α-ZrSi (Pnma); r²SCAN; electrical resistivity at 300 K 20.0 micro-ohm cm [lab value: resistivity 49.4 μΩ cm (B27)]